First-principles data

substitutional fluorine impurity (F_O) in amorphous In-Ga-Zn-O of composition In:Ga:Zn = 2:2:1, charge -1, as a fluoride ion, with two electrons trapped near it, with F bonded to In at 2.25 Å, In at 2.30 Å, In at 2.52 Å
functional: r2SCAN meta-GGA
remark: a learned potential made the glass
highest harmonic vibrational frequency of the defect atoms (host fixed): 283 1/cm
Bader partial charge on that fluorine: -0.82 e

interstitial O in amorphous In-Zn oxide (In:Zn = 1:3), charge -2, as an oxide ion, with O bonded to Zn at 1.92 Å, Zn at 1.97 Å, Zn at 2.01 Å, Zn at 2.40 Å
functional: r2SCAN meta-GGA
remark: a learned potential made the glass
highest harmonic vibrational frequency of the defect atoms (host fixed): 506 1/cm
Bader partial charge on that oxygen: -1.28 e